crystal & symmetry & system & method & remark & result \\
\hline
SnZnRh & F-43m & substitutional Ni on the Zn site, 1 of 8 replaced & HSE06 hybrid DFT & - & substitution energy E_sub 1.0 eV \\
CoFe2Ge & F-43m & (110) face, t_film = 4.0 Å & DFT-LDA & - & total magnetic moment per atom 1.5 μ_B/atom \\
TaVMn & Imma & neutral V-on-Ta antisite, 36-atom cell, from the pure elements & r2SCAN+rVV10 & doubtful: it includes the strain energy of another functional's geometry & formation energy E_f -0.7 eV \\
IrKS2 & P-3m1 & (11-20) face, t_film = 3.7 Å & HSE12+SOC & - & computed minimum direct band gap 1.163 eV \\
CaMg2PBi & P3m1 & - & DFT (PBEsol) & - & computed largest energy gap near the Fermi level 0.598 eV; computed E_gap (HOMO-LUMO) 0.598 eV \\
Pb2MnZr6 & P-62m & - & HISS & - & computed bandgap energy 0.0 eV \\
PdZr2Sb3 & P-4m2 & - & LAK & - & DOS near E_F (about ±0.4 eV) 0.457 states/eV per atom \\
GaIr2LaGe & P4/nmm & - & r2SCAN meta-GGA & - & cell length a 4.224 Å; lattice parameter c 10.50 Å; mass density 11.80 g cm⁻³; mean nearest-neighbour distance 2.648 Å; minimum atomic pair distance r_min 2.493 Å \\
ZrTeS4 & P2/m & sheet, 3 layers & r2SCAN+rVV10 & doubtful & average electron effective mass 0.40 m₀ \\
Cs2SeS2 & Cmc21 & neutral Cs vacancy (site 1 of 2), supercell of 40 atoms & mBEEF & - & total magnetic moment per cell 1.003 μB; maximum site-projected spin moment 0.111 μB \\
AlRh2Ti & I4/mmm & neutral Rh vacancy, supercell of 32 atoms & r2SCAN meta-GGA & doubtful: the result may have an error that comes from the set-up or the analysis & mean radial displacement of the defect's first coordination shell (positive outward) -0.041 Å \\
GaIn6ScN8 & Pm & neutral Ga on the In site (site 5 of 6), supercell of 32 atoms & HSE12s & - & computed largest energy gap near the Fermi level 1.437 eV; computed E_gap (HOMO-LUMO) 1.437 eV \\
Zr6CN3 & C2 & - & DFT-LDA & doubtful: it includes the strain energy of another functional's geometry & heat of formation -1.7 eV/atom \\
TaNbSn & I4mm & (100) surface, 3.5 Å film & r2SCAN meta-GGA & - & work function φ 3.8 eV \\
IrSr2BaO6 & C2/m & - & HSE06 hybrid DFT & - & cell volume per atom 16 Å³/atom \\
PtMoHf2 & Fm-3m & substitutional Ag on the Pt site, 1 of 8 replaced & DFT (PBEsol) & - & substitution energy E_sub 2.4 eV \\